Calculated properties

formula	symmetry	case	functional	remark	result
Mo-site Rh in free-standing 2H-MoTe₂ single layer	-	-	HSE06	a hybrid suits the metal reservoir poorly; a lower bound, as the guest's own compounds aren't counted; not checked against measurements	formation energy when neutral (Mo-rich, with Rh from fcc Rh) 0.86 eV; formation energy when neutral (Te-rich, with Rh from fcc Rh) -0.14 eV
OsAl	Pm-3m	B trapped at a vacancy of Al, B next to 8 Os and 6 Al, including the vacancy's formation, B taken from B2H6 with release of H2, removed Al referred to the pure element	r²SCAN+rVV10 on rescaled r²SCAN geometries	not checked against measurements	solution energy (without zero-point energy) 2.21 eV; solution energy (with zero-point energy from r2SCAN) 1.81 eV
Si dangling bond (backed by two Ge and one Si) with added O near the interface of HfO2/SiO2 on Si0.75Ge0.25(001) strained to Si	-	in Si₀.₇₅Ge₀.₂₅, 0.6 Å from interface 4 (lower (001) face of Si₀.₇₅Ge₀.₂₅, against SiO₂)	HISS	one site in one model; the site was built around H, so may be tight; a lower structure may be missing; the passivant also bonds to other atoms; not checked against measurements	binding energy (positive if bound) relative to a free O atom (charge -1 before and after) 7.80 eV; binding energy (positive if bound) relative to a free O atom (Fermi level at the VBM of Si0.75Ge0.25) 6.99 eV; binding energy (positive if bound) relative to a free O atom (Fermi level at mid-gap of Si0.75Ge0.25) 7.58 eV; binding energy (positive if bound) relative to a free O atom (Fermi level at the CBM of Si0.75Ge0.25) 7.80 eV
amorphous form of InGaZnO₄	-	Zn atom (bonded to 5 O; 2.52 Å from the defect) at interstitial H (charge +1; as a hydroxyl; nearest metals Ga at 2.4 Å, Zn at 2.4 Å, Zn at 2.5 Å, Zn at 2.8 Å and Ga at 2.9 Å)	r²SCAN	not checked against measurements; a learned potential made the glass; without the cell's charged background, about 0.2 eV higher per unit of positive charge; with the core hole its sign may differ	initial-state Zn 1s binding-energy shift (relative to its element's mean in the defect-free film) -0.28 eV; initial-state Zn 1s binding-energy shift (relative to the same atom without the defect) -0.12 eV
α-quartz SiO2	P3221	Hg on Si's site, net spin 0 μB at charge 0 and 1 μB at charge -1, in a metastable form at charge -1	HSE06	a lower electronic state was found; such values missed their lab check	relaxation energy (charge 0, from the geometry of charge -1) 2.06 eV; relaxation energy (charge -1, from the geometry of charge 0) 4.76 eV
a-Si₂N₂O (1.7 NH₂ nm⁻², 3.4 OH nm⁻², 3.4 NH nm⁻²)	-	etch step (*NH)2(*O)SiF + HCl(g) → (*NH)(*O)SiClF + *NH2 (HCl breaking the Si-N back bond), cleaving the 1.71 Å bond of the Si initially bound to F, O, N and N at 1.59, 1.64, 1.69 and 1.71 Å, respectively, 1.18 nm² slab cell	HSE06-D3(BJ)//r²SCAN+rVV10	its edge-sharing tetrahedra may be unusually reactive; one patch of a glass that a learned potential made; one site of one small amorphous model; the surface is metastable, as it has a lower form	calculated gap of the thin slab with its surface states (with the products adsorbed) 5.20 eV
gaseous ScH(NHMe)2⁺	-	doublet, rearranged, cation of: hydridobis(methylamido)scandium	ωB97X-D3(BJ)	-	zero-point energy 3.269 eV
NiAl	Pm-3m	C-C pair (C off-centre on a vacant Ni site), CsCl type structure, 108-site supercell, 1.39 Å apart, on lattice sites 2.86 Å apart, sharing 2 host neighbours, one C beside 1 Ni and 4 Al, one C beside 4 Al	RPBE on rescaled r²SCAN geometries	not checked against measurements; the lone C has another site of nearly the same energy; may include binding to the vacancy beside C	binding energy (positive if they attract) 1.400 eV